r2SCAN+rVV10 gives an Al(Mn) center in Ge2 Mn1 Se4 (No. 166) (1 in 4) a density of states within about 0.4 eV of the Fermi level of 0.305 states/eV per atom, a spin polarisation near the Fermi level of 34.27 %, a net spin moment of the cell of 10.37 μB and a largest spin moment on one atom of 3.862 μB.